First-principles data

When a surface Al atom (bonded to 5 O; 3.0 Å below the adsorbate-free surface's top heavy atom) beside reacted InMe3 (split into C2H6In (on O) and CH3 (on Al)) on bare a-Al₂O₃ (0.90 nm⁻² coverage) is calculated with r2SCAN ΔSCF on r2SCAN+rVV10 geometries (remark: its lab check passed, but had no case like this; one small patch, and a learned potential made the glass; its calibration, in a metal, may not carry over; other products may be lower), the BE(Al 2p3/2) relative to E_vac of the surface prior to adsorption (single-line experimental calibration) is 80.03 eV.
When a surface Al atom (bonded to H and 3 N; 1.9 Å below the adsorbate-free surface's top heavy atom) beside intact adsorbed SiH4 on AlN(0001) with a 3:4 ratio of adsorbed F to top-layer Al (1.00 nm⁻² coverage) is calculated with r2SCAN ΔSCF on r2SCAN+rVV10 geometries (remark: its lab check passed, but had no case like this; the slab has an unscreened polarization field; the slab's own field lowers the top's lines by roughly 0.55 eV against the substrate's; its calibration, in a metal, may not carry over; a bond of the surface opens), the BE(Al 2p3/2) relative to E_vac of the surface prior to adsorption (single-line experimental calibration) is 80.31 eV.